Ag₄Cu (space group I4/mmm, #139) was studied in DFT (r2SCAN), where its PDOS(EF) of copper 3d orbitals per eV per atom of Cu equals 0.081 and its PDOS(EF) of silver 4d orbitals per eV per atom of Ag equals 0.040.

YCeS₃ (space group Pnma, #62) was studied in DFT (r2SCAN), where its dNN(Y–S) equals 2.75 Å and its dNN(Ce–S) equals 2.83 Å.